{"formula": "rhodium molybdenum telluride RhMo2Te4", "sg": "No. 1", "xc": "r2SCAN+rVV10", "crystal density [g/cm^3]": 7.55, "energy above the lowest-energy combination of other phases [meV/atom]": 21, "cohesive energy [eV atom⁻¹]": 4.31}
{"formula": "intermetallic TiNbNi2", "sg": "No. 14", "xc": "DFT (r2SCAN)", "average volume per atom [Å^3/atom]": 13.7}